Computed values

With PBEsol on HSE06 geometries, we obtain for In on Ga's site next to interstitial O in beta-Ga2O3 (C2/m) (charge -1, spin 1/2, on the Ga site with 6 O at a mean 2.00 Å, about C1 symmetry, nucleus: In with 7 O at 2.10 to 2.29 Å, part of the defect, 2.29 Å from the atom with the most spin) (remark: this charge is never the stable one; the isotropic part lacks core polarization) an isotropic ¹¹⁵In hyperfine coupling a of -115 MHz and an axial ¹¹⁵In hyperfine coupling b (A∥ = a + 2b) of -2.69 MHz.

Calculations on a Be-for-In substitution in bixbyite indium oxide (Ia-3) (charge +1, spin 1, on the In site with 6 O at a mean 2.19 Å, about C1 symmetry, nucleus: In with 6 O at 2.14 to 2.32 Å, 2.24 Å from the atom with the most spin) with r2SCAN on HSE06 geometries (remark: a lower, rearranged state exists; the isotropic part lacks core polarization) yield an isotropic ¹¹⁵In hyperfine coupling a of -39.4 MHz and an axial ¹¹⁵In hyperfine coupling b (A∥ = a + 2b) of -1.01 MHz.

Calculations on interstitial H in zinc-blende indium phosphide (F-43m) (charge 0, spin 1/2, about C3v symmetry, nucleus: In with 4 P at 2.55 to 2.56 Å, 4.23 Å from the atom with the most spin, mean of 3 alike) with r2SCAN on HSE06 geometries (remark: this charge is never the stable one; the isotropic part lacks core polarization; in a test radical the isotropic part was over 25% off the all-electron value) yield an isotropic ¹¹⁵In hyperfine coupling a of 154 MHz and an axial ¹¹⁵In hyperfine coupling b (A∥ = a + 2b) of 6.72 MHz.

With DD-PBE0 on HSE06 geometries, we obtain for an In-for-Sn substitution neighboring a F-for-O substitution in rutile tin dioxide (P42/mnm) (charge +1, spin 1/2, about Cs symmetry, nucleus: In with 5 O at 2.06 to 2.29 Å and 1 F at 2.32 Å, part of the defect, 2.29 Å from the atom with the most spin) (remark: the isotropic part lacks core polarization) an isotropic ¹¹⁵In hyperfine coupling a of -50.8 MHz and an axial ¹¹⁵In hyperfine coupling b (A∥ = a + 2b) of -1.92 MHz.

Calculations on In at a substitutional site in cubic diamond (carbon) (charge 0, spin 1/2, about C3v symmetry, nucleus: In with 12 C at 1.89 to 2.61 Å, part of the defect, 1.95 Å from the atom with the most spin) with DD-PBE0 on HSE06 geometries (remark: the isotropic part lacks core polarization) yield an isotropic ¹¹⁵In hyperfine coupling a of -313 MHz and an axial ¹¹⁵In hyperfine coupling b (A∥ = a + 2b) of 147 MHz.

With PBEsol on HSE06 geometries, we obtain for an In-for-Hf substitution in ferroelectric orthorhombic hafnium oxide (charge +1, spin 1, about C1 symmetry, nucleus: In with 7 O at 2.06 to 2.44 Å, part of the defect, 2.33 Å from the atom with the most spin) (remark: a lower, rearranged state exists; the electron may be partly the host's own; the isotropic part lacks core polarization) an isotropic ¹¹⁵In hyperfine coupling a of -61.6 MHz and an axial ¹¹⁵In hyperfine coupling b (A∥ = a + 2b) of 0.76 MHz.